{"compound": "Ti3Nb2C4", "space_group": "C2/m", "system": "(001) surface, 6.5 Å film", "method": "r²SCAN", "average DOS within approximately ±0.2 eV of the Fermi level [states/eV per atom]": 0.744}